compound & case & theory & remark & net number of Mo atoms deposited per unit area per cycle at 300 °C [atoms/nm²] & net number of Mo atoms deposited per unit area per cycle at 400 °C [atoms/nm²] \\
\hline
thermal ALD Mo on Mo(110), pulse sequence Mo(CH$_{2}$CHCHCH$_{2}$)$_{3}$ → O$_{3}$ → H$_{2}$ & doses: 10 Pa for 2 s then 100 Pa for 10 s then 100 Pa for 10 s, with 5 s purges & a mean-field microkinetic model on r2SCAN+rVV10//rev-vdW-DF2 (worse than guessing on published processes) & this model missed its lab check; depends on steps whose barriers are unknown; the precursor already loosens a ligand as it lands; the model has no sink for the precursor's carbon, so any that stays limits growth; saturation is unsure, as dense layers rebuild the surface; self-limited growth & 1.4 & 1.7 \\